DFT results

Formula & Space group & Theory & Result \\
\hline
Fe$_{7}$Cr & Fm$\bar{3}$m, cubic & r2SCAN meta-GGA & real part of the relative permittivity at 633 nm -4.2; imaginary part of the dielectric function at 633 nm 22 \\
ZnPd$_{6}$Sb$_{2}$ & P$\bar{6}$2m, hexagonal & r2SCAN meta-GGA & bare intraband plasma frequency ħω_p 4.33 eV; minimum unscreened plasma energy over polarizations 4.22 eV; plasmonic figure of merit −ε′/ε″ at 633 nm 0.01; fraction of incident sunlight absorbed by an opaque specimen 41 %; visible light transmittance of a 10 nm film 23 %; spectral width of the hyperbolic regime 0.00 eV \\
CdSbP & C2, monoclinic & GW (G0W0@r²SCAN) & computed lowest direct bandgap 1.20 eV; quasi-particle pole strength at the valence band top 0.77; quasiparticle renormalization factor Z at the CBM 0.78; computed band gap with SOC 0.67 eV; computed minimum vertical band gap in the presence of SOC 1.13 eV \\
trirutile CoSb$_{2}$O$_{6}$ & - & r²SCAN+U & magnetic moment 0.0 μ_B/atom \\
LaCoNb2N4 & Cmcm & HSE06 hybrid DFT & computed bandgap 0.0 eV \\
GaAgCa$_{2}$ & Amm2, orthorhombic & r2SCAN meta-GGA & real part of the relative permittivity at 633 nm -7.7; imaginary part of the dielectric function at 633 nm 11 \\
Cd$_{3}$Li$_{2}$Br$_{8}$ & C2/m, monoclinic & r²SCAN + SOC & SOC-induced valence-band spin splitting 0.00 meV; k-linear spin-splitting coefficient of the valence band 0.00 eV Å; conduction-band spin splitting Δ$_{c}$ 0.00 meV; spin-splitting strength α in the conduction band 0.00 eV Å \\
Al$_{3}$AgY$_{4}$ & P4/mmm, tetragonal & r2SCAN meta-GGA & 11 component of the elastic stiffness tensor in Voigt notation 89.2 GPa; 12 component of the elastic stiffness tensor in Voigt notation 48.1 GPa; 13 component of the elastic stiffness tensor in Voigt notation 62.1 GPa; 33 component of the elastic stiffness tensor in Voigt notation 80.5 GPa; 44 component of the elastic stiffness tensor in Voigt notation 59.1 GPa; 66 component of the elastic stiffness tensor in Voigt notation 57.3 GPa \\